We ran PBEsol (partly with r2SCAN force constants) + T-matrix on Ge on P's site in zinc-blende GaP [F-43m] (charge -1) (remark: not checked against measurements; the defect's scattering is probably a little low; a weak resonance can come from the cell's size) and found that its resonance frequency for phonon scattering is 2.3 THz.
When a Hf atom (bonded to 4 N, and to O and Ir of the surface) of intact adsorbed Hf(NMe2)4 on p(2×2)-O/Ir(111) (0.25 ML, fcc hollow) (adsorption density 0.98 nm⁻²) is calculated with r2SCAN ΔSCF on r2SCAN+rVV10 geometries (remark: not checked against measurements; less sure for a transition metal in a compound), the core-level Hf 4f7/2 binding-energy shift (relative to Hf bonded to 4 N in gaseous Hf(NMe2)4, after adding the adsorbate-free surface's work function) is 0.74 eV, the initial-state part of the Hf 4f7/2 shift (relative to Hf bonded to 4 N in gaseous Hf(NMe2)4, after adding the adsorbate-free surface's work function) is 2.67 eV and the final-state (screening) part of the Hf 4f7/2 shift (relative to Hf bonded to 4 N in gaseous Hf(NMe2)4, after adding the adsorbate-free surface's work function) is -1.93 eV.
We ran r²SCAN on an O atom (bonded to 1 In and 3 Zn at 1.88 to 2.25 Å) in non-crystalline In-Zn oxide of metal composition In:Zn = 1:1 (quenched sample no. 4, free of defects) (remark: such values missed their lab check; a learned potential made the glass) and found that its ¹⁷O quadrupolar coupling constant C_Q is -2.03 MHz and its electric field gradient asymmetry parameter is 0.50.
We ran HSE06 on r2SCAN geometries on a Zn atom (neighbours O at 1.98, 2.00 and 2.01 Å; H at 1.65 Å; nearest metal Zn at 2.66 Å; 1.65 Å from the defect) at an O vacancy holding one H (charge +1; as H on metal; the missing O was bonded to 1 Ga and 3 Zn; nearest metals Zn at 1.8 Å, Zn at 1.9 Å, Zn at 2.6 Å, Ga at 3.0 Å and In at 3.4 Å) in InGaZnO₄ with an amorphous structure (remark: such values missed their lab check; a learned potential made the glass) and found that its ⁶⁷Zn NQCC (C_Q) is -14.9 MHz and its electric field gradient asymmetry parameter is 0.33.
When a Ge_{Al} center in magnesium aluminate spinel [Fd3̄m, No. 227] is calculated with DD-RSH-CAM, the nearest-neighbour Ge–O distance, charge state +1 is 1.88 Å, the displacement of Ge from the lattice site in charge state +1 is 0.00 Å, the nearest-neighbour Ge–O distance, charge state -1 is 2.19 Å and the displacement of Ge from the lattice site in charge state -1 is 0.01 Å.
When perovskite BaTiO3 with 6 Ca for Ba in 8 formula units (one quasi-random cell, stress-free, space group P42mc) is calculated with r2SCAN+rVV10 (remark: not checked against measurements), the fractional contribution of oxygen to the valence band edge is 0.97 and the titanium character of the conduction-band-edge states is 0.95.
We ran TASK on r2SCAN geometries on Lu-doped InGaZnO₄ (R3m, 25% of Zn sites substituted, 3.1×10²¹ cm⁻³) (crystalline, separate Ga and Zn layers, periodic dopants (q = 0), undoped r2SCAN cell, w/o SOC) (remark: not checked against measurements) and found that its number of conduction-band electrons per donor is 1.
We ran PBE0-D3(BJ)/SMD//B3LYP-D4 on Ga–N bond cleavage by aqueous HF in [Ga(OH)₃–NH₂]⁻ (a cluster model of GaN in alkaline solution) (3 additional explicit H₂O, etchant at 1 mol L⁻¹, path starting with binding of the new group at the metal center) (remark: this method missed its lab check; the metal has fewer neighbors than in many solids, so may react far more easily than its film; the metal may hold too few waters; ωB97M-V's barriers on metals are below measured ones) and found that its ΔG‡(25 °C, largest rise from reactants or any earlier minimum) is 16.3 kJ/mol and its log₁₀(k_TST/s⁻¹) per bond (25 °C, [etchant] = 1 M) is 9.9.
We ran r2SCAN+rVV10//rev-vdW-DF2 on the reaction AlH(CH₃)₂F* + TiF₃* → Al(CH₃)₂F* + TiHF₃* on the Al-terminated Al₃Ti(110) surface (remark: the same calculation in rev-vdW-DF2 missed its lab check; may include the slab's own magnetism) and found that its activation energy relative to the separately adsorbed reactants is 0.41 eV.
When the gas-phase reaction Ru(C2H5)Cp(CO)2 → RuCp(CO)2 + C2H5 is calculated with CCSD(T)//PBE0-D3(BJ) (remark: not checked against measurements), the heat of reaction, ΔH, at 298 K is 232.6 kJ/mol.
We ran r2SCAN+rVV10 on the reaction O-H* + Hf(NMe2)4 → O-Hf(NMe2)3* + HNMe2 (Hf(NMe2)4 = tetrakis(dimethylamido)hafnium) at a full inhibitor layer of butanethiol (bound by BuSH + OH* → C4H9S* + H2O; 3.0 per nm²) on hydroxylated monoclinic ZrO2(-111), with 4.5 bridging OH per nm² (1.33 nm² cell) and found that its transition-state Bader charge of the reacting O atom is -1.31 e, its transition-state Bader charge of the reacting H atom is 0.57 e, its transition-state Bader charge of the reacting Hf atom is 2.48 e and its transition-state Bader charge of the reacting N atom is -1.25 e.
We ran r2SCAN + T-matrix and Boltzmann transport on a Fᵢ center in bixbyite indium oxide (defect charge -1, concentration 1e20 cm⁻³, carrier-phonon scattering not included) (remark: this method missed its lab check on dopants that give free carriers; the defect's scattering is probably a little low) and found that its κ_lat(200 K) is 20.9 W/mK, its κ_lat(400 K) is 9.22 W/mK and its κ_lat(600 K) is 6.17 W/mK.